First-principles data

| compound | case | functional | remark | result |
|---|---|---|---|---|
| Si-Si bond cleavage in Si(OH)₃-SiF₃ (a cluster model of silicon) by OH⁻ in aqueous solution | with 3 extra explicit water molecules and 1 M etchant, via an associative route | ωB97M-V/SMD//B3LYP-D4 | this method missed its lab check | electronic energy of the third intermediate relative to the separated reactants, with the bond broken and a new group on the center -90.3 kJ/mol; electronic energy of the fourth transition state relative to the separated reactants (Si-O forms and 2 H transfers) -68.6 kJ/mol; electronic energy of the product complex relative to the isolated reactants -195.5 kJ/mol |
| HF-induced splitting of SiF₃-N(CH₃)SiH₃ (SiCN model cluster) at its Si–N bond under aqueous conditions | with 3 extra explicit water molecules and 1 M etchant, via an associative route | ωB97M-V/SMD//B3LYP-D4 | this method missed its lab check | electronic energy of INT3 (adduct) relative to the separated reactants -133.5 kJ/mol; electronic energy of the fourth transition state relative to the separated reactants (Si-N breaks and H transfer) -72.2 kJ/mol; electronic energy of the product complex relative to the isolated reactants -143.5 kJ/mol |
| the aqueous cleavage of the Si-O bond of Si(OH)F2-OSiH3 (a cluster model of SiO2) by HF | 1 further explicit water, etchant at 1 mol/L, associative path | ωB97M-V/SMD//B3LYP-D4 | this method missed its lab check | electronic energy of INT3 (adduct) relative to the separated reactants -27.6 kJ/mol; electronic energy of the product complex relative to the isolated reactants -25.8 kJ/mol |
| NH₃-induced splitting of Si(OSiH₃)₃-OH (SiO₂ model cluster) at its Si–O bond under aqueous conditions | with 3 extra explicit water molecules and 1 M etchant, via an associative route | ωB97M-V/SMD//B3LYP-D4 | this method missed its lab check; a structure keeps a stray imaginary mode | electronic energy of INT3 (adduct) relative to the separated reactants 22.3 kJ/mol |